At the HSE06 (partly with r2SCAN force constants) + T-matrix and Boltzmann transport level, an interstitial Mn atom in 3C-silicon carbide [F-43m] (net charge: +2, unpaired electrons: 5, free-carrier scattering omitted) (remark: the same calculation in r2SCAN missed its lab check on dopants that give free carriers; the defect's scattering is probably a little low; leaves out scattering by the defect's spin or reorientation; may not be converged in the phonon mesh) shows a threshold defect concentration (10% decrease in lattice thermal conductivity κ_lat, 300 K) of 3.6e+18 per cm³ and a threshold defect concentration (50% decrease in lattice thermal conductivity κ_lat, 300 K) of 5.9e+19 per cm³. According to r2SCAN + T-matrix and Boltzmann transport, Hf on In's site in ZnInGaO4 [R3m] (ordered model, charge +1, no free-carrier scattering, averaged over directions) (remark: this method missed its lab check on dopants that give free carriers; the defect's scattering is probably a little low; the real, disordered material conducts heat much less well) has a threshold defect concentration (10% decrease in lattice thermal conductivity κ_lat, 300 K) of 8.3e+19 per cm³.